Simulation summary

1. surface reaction CH2_ads → CH_ads + H_ads on single-crystal Cu(111): harmonic transition-state theory on rev-vdW-DF2 (remark: this method missed its lab check on barriers) log10 k_fwd (s⁻¹) at 200 °C 3.5, log10 k_fwd (s⁻¹) at 300 °C 5.1, log10 k_fwd (s⁻¹) at 400 °C 6.2, log10 of the reverse reaction rate per site in s⁻¹ at unit coverages and 300 °C 8.7
2. reaction Mo(C6H6)2* → Mo(cyclo[CCHCHCHCHCH])(C6H6)* + H* on Mo(110) precovered with 1.7 C6H6 per nm², 1.75 nm² cell: harmonic transition-state theory on r2SCAN+rVV10//rev-vdW-DF2 (remark: the same calculation in rev-vdW-DF2 missed its lab check on clean surfaces' barriers; may be too fast, as any rise to the separated fragments isn't counted) log10 k_fwd (s⁻¹) at 200 °C 6.5, log10 k_fwd (s⁻¹) at 300 °C 7.7, log10 k_fwd (s⁻¹) at 400 °C 8.5
3. reaction Ni(iPr-amd)2* → Ni(CH3CH(CH2)NC(CH3)NCH(CH3)CH3)(iPr-amd)* + H* on Al/Ni-terminated NiAl(110) precovered with 21.9 Ni per nm², 1.64 nm² cell, iPr-amd: N,N'-diisopropylacetamidinate: harmonic transition-state theory on r2SCAN+rVV10//rev-vdW-DF2 (remark: the same calculation in rev-vdW-DF2 missed its lab check on clean surfaces' barriers; may include the slab's own magnetism; the barrier may be far too high, as the path may not begin at the reactant's lowest pose; may be too fast, as any rise to the separated fragments isn't counted) log10 k_fwd (s⁻¹) at 200 °C 4.6, log10 k_fwd (s⁻¹) at 300 °C 5.9, log10 k_fwd (s⁻¹) at 400 °C 6.8
4. the reaction (Cp)* → cyclo[CCHCHCHCH]* + H* on Rh(111) precovered with 4.0 CO per nm², 1.01 nm² cell: harmonic transition-state theory on r2SCAN+rVV10//rev-vdW-DF2 (remark: the same calculation in rev-vdW-DF2 missed its lab check on clean surfaces' barriers; the slab's lower magnetic state isn't used) log10 k_fwd (s⁻¹) at 200 °C 1.5, log10 k_fwd (s⁻¹) at 300 °C 3.6, log10 k_fwd (s⁻¹) at 400 °C 5.1, log10 of the reverse reaction rate per site in s⁻¹ at unit coverages and 300 °C 9.2
5. reaction Sc(cyclo[CCHCHCHCH])(Cp)* → Sc(Cp)* + cyclo[CCHCHCHCH]* on Al/Sc-terminated Al3Sc(111): harmonic transition-state theory on RPBE//rev-vdW-DF2 (remark: DFT didn't follow the whole path) log10 k_fwd (s⁻¹) at 200 °C 2.4, log10 k_fwd (s⁻¹) at 300 °C 4.2, log10 k_fwd (s⁻¹) at 400 °C 5.4, log10 of the reverse reaction rate per site in s⁻¹ at unit coverages and 300 °C 7.1
6. ring opening of adsorbed cyclo[C(CHC)CHCHCHCH] to CHCHCHCHCCHC* on Ru(10-11): harmonic transition-state theory on optB88-vdW//rev-vdW-DF2 (remark: the same calculation in rev-vdW-DF2 missed its lab check on barriers) log10 k_fwd (s⁻¹) at 200 °C 4.1, log10 k_fwd (s⁻¹) at 300 °C 5.6, log10 k_fwd (s⁻¹) at 400 °C 6.7, log10(k_rev/s⁻¹) at 300 °C 6.7
7. the reaction cyclo[CH2CH2CH2CHCH]* → cyclo[CH2CH2CHCHCH]* + H* on Al/Co-terminated CoAl(110): harmonic transition-state theory on RPBE//rev-vdW-DF2 log10 k_fwd (s⁻¹) at 200 °C 7.8, log10 k_fwd (s⁻¹) at 300 °C 8.8, log10 k_fwd (s⁻¹) at 400 °C 9.5, log10 of the reverse reaction rate per site in s⁻¹ at unit coverages and 300 °C 6.9, log10 of the fraction of gas-phase collisions with the surface that lead to reaction at 300 °C -7.5
8. Ti(CH3)I3* → TiI3* + CH3* on the Al-terminated γ-TiAl (110) surface: harmonic transition-state theory on rev-vdW-DF2 (remark: this method missed its lab check on barriers) log10 k_fwd (s⁻¹) at 200 °C 8.4, log10 k_fwd (s⁻¹) at 300 °C 9.4, log10 k_fwd (s⁻¹) at 400 °C 10.0, log10 of the reverse reaction rate per site in s⁻¹ at unit coverages and 300 °C 9.2
9. reaction Ta((CH3)3CN)(N(CH3)2)(NH2)* + H* → Ta((CH3)3CN)(NH2)* + HN(CH3)2* on N-terminated ε-TaN(10-11): harmonic transition-state theory on RPBE//rev-vdW-DF2 (remark: the saddle is only one stage's, and another may be higher; a much lower path may exist; DFT didn't follow the whole path) log10 k_fwd (s⁻¹ per site, unit coverages) at 200 °C -9.9, log10 k_fwd (s⁻¹ per site, unit coverages) at 300 °C -6.0, log10 k_fwd (s⁻¹ per site, unit coverages) at 400 °C -3.2, log10 of the reverse reaction rate per site in s⁻¹ at unit coverages and 300 °C -0.4
10. the reaction HCl* → Cl* + H* on Si-terminated hexagonal MoSi2(10-11): harmonic transition-state theory on RPBE//rev-vdW-DF2 log10 k_fwd (s⁻¹) at 200 °C 8.6, log10 k_fwd (s⁻¹) at 300 °C 9.1, log10 k_fwd (s⁻¹) at 400 °C 9.5, log10 of the reverse reaction rate per site in s⁻¹ at unit coverages and 300 °C 0.8, log10 of the fraction of gas-phase collisions with the surface that lead to reaction at 300 °C -5.2
11. breakup of surface-bound CH2CH into surface-bound CH2C and H fragments on (021)-oriented, Si-terminated C49 TiSi2 (crystal axes chosen so that a < c < b): harmonic transition-state theory on optB88-vdW//rev-vdW-DF2 (remark: the same calculation in rev-vdW-DF2 missed its lab check on barriers) log10 k_fwd (s⁻¹) at 200 °C 6.1, log10 k_fwd (s⁻¹) at 300 °C 7.3, log10 k_fwd (s⁻¹) at 400 °C 8.1, log10 of the reverse reaction rate per site in s⁻¹ at unit coverages and 300 °C 8.5
12. C–B bond scission in BC* to give C* and B* on Ir(211): harmonic transition-state theory on optB88-vdW//rev-vdW-DF2 (remark: the same calculation in rev-vdW-DF2 missed its lab check on barriers) log10 k_fwd (s⁻¹) at 200 °C 4.1, log10 k_fwd (s⁻¹) at 300 °C 5.6, log10 k_fwd (s⁻¹) at 400 °C 6.7, log10 of the reverse reaction rate per site in s⁻¹ at unit coverages and 300 °C 3.6